| formula | space group | system | theory | remark | result |
|---|---|---|---|---|---|
| CsTlZn2P2 | P-3m1 | - | MS-B86bl | - | volume per atom 26 Å³/atom |
| La2LuNiAl3Ge2 | Amm2 | +2% uniaxial strain along [010] | MS-PBEl | - | calculated electronic band gap 0.0 eV |
| ordered Mo0.25W0.75Co2 | P-4m2 | - | PBEsol | - | lowest ω_opt(Γ) (< 0 if imaginary) -64.33 1/cm |
| Y2Ga4AlInN8 | Amm2 | - | r2SCAN | - | volume per atom 13 Å³/atom |
| Al2GeS | I-42d | at 4 GPa | PBEsol | - | single-crystal elastic constant C33 116.0 GPa; single-crystal elastic constant C44 42.81 GPa; ν_VRH 0.330; longitudinal sound velocity v_l (polycrystalline) 6.284 km/s; polycrystalline transverse sound velocity 3.164 km/s; Debye temperature from elastic wave velocities 384.2 K |
| Ni5Ag2Sb | I4/mmm | - | LAK | doubtful: it includes the strain energy of another functional's geometry | E_f 0.2 eV atom⁻¹ |
| Sn2CuO3 | P21/m | - | HSE06 | - | largest local spin magnetic moment μ_spin 0.682 Bohr magnetons |
| Sr2Pt4Ga3Al | P-4m2 | +2% uniaxial strain along [001] | PET-MAD-S 1.6 (machine-learned potential) | - | volume per atom 20 Å³/atom |
| stannite Ag2ZnSiSe4 | - | -1% biaxial strain in the (001) plane | HSE06 | - | calculated smallest valence-to-conduction band gap at the same k-point 1.543 eV; strain energy per atom 1.012 meV atom⁻¹; mean in-plane stress (negative in compression) -0.640 GPa |
| TaNbW2Co8 | P3m1 | -4.5% uniaxial strain along [1-100] | r2SCAN | - | a-axis length 4.535 Å; c-axis length 7.737 Å; ρ_calc 13.03 g/cm3; mean nearest-neighbour (NN) spacing 2.378 Å; minimum first-shell distance around Ta 2.550 Å; longest Ta bond length in the first coordination shell 2.895 Å |
| AuAg2Te2 | C2/m | +2.4% biaxial strain in the (010) plane | WC | - | D(E) averaged from about 0.2 eV below to about 0.2 eV above E_F 0.288 states/eV per atom |
| Rh3Ni5 | Cmmm | - | MACE-MPA-0 (machine-learned potential) | without LO-TO splitting | maximum zone-center phonon frequency (no LO-TO splitting) 230 1/cm |